Calculated properties

formula	space group	case	functional	remark	B 1s core-level shift relative to the perfect crystal [eV]
BN	F-43m, no. 216	B vacancy complexed with a S-on-N substitution, charge -2, atom: B with 3 N at 1.55 to 1.56 Å and 1 S at 1.79 Å, 1.8 Å from the defect	PBEsol ΔSCF on r2SCAN geometries	such values missed their lab check, which had only other elements	-1.82